First-principles data

We ran DFT (r2SCAN) on FeNi6Rh (P4/mmm) and found that its site moments (Fe) is 3.18 μB and its site moments (Rh) is 0.83 μB.
When Ce4IrBr5 (C2/m) is calculated with r2SCAN+U, the electrons per atom (filled shells, Ce 5d) is 1.9, the band centre from the Fermi level (filled shells, Ce 5d) is -3.02 eV, the electrons per atom (filled shells, Ce 4f) is 1.2, the band centre from the Fermi level (filled shells, Ce 4f) is -1.44 eV, the electrons per atom (filled shells, Ir 5d) is 7.8 and the band centre from the Fermi level (filled shells, Ir 5d) is -3.18 eV.
When VMo4Al (C2/m) is calculated with DFT (r2SCAN), the plasma frequency is 3.57 eV, the rms Fermi velocity is 3.28 ×10⁵ m/s, the resistivity times mean free path is 13.9 ×10⁻¹⁶ Ω m², the lowest plasma frequency is 3.24 eV, the highest plasma frequency is 3.80 eV and the resistivity times mean free path along best axis is 12.1 ×10⁻¹⁶ Ω m².
When FeV2Se4 (Cm) is calculated with hybrid DFT (HSE06), the calculated least direct gap is 0.79 eV.